Simulation summary

cubic Co₂Hf (Fd3̄m, #227), neutral Nᵢ, 24-atom supercell
functional: DFT-PBEsol
maximum atomic displacement in the host lattice: 0.455 Å

Cs2Rb2Cl3Br (Pmm2), neutral Li interstitial, under +0.8% of biaxial strain in the (100) plane ({110} on the underlying tetragonal axes), 32-atom cell
functional: DFT-PBE
maximum atomic displacement in the host lattice: 1.091 Å

In3AlGa2P6 (P31m), neutral In interstitial, 36-atom cell
functional: DFT (r2SCAN)
maximum atomic displacement in the host lattice: 0.234 Å

hexagonal C₂HgPbTi₄ (P6̄m2, #187), neutral Tiᵢ, 32-atom supercell
functional: DFT-PBEsol
maximum atomic displacement in the host lattice: 0.459 Å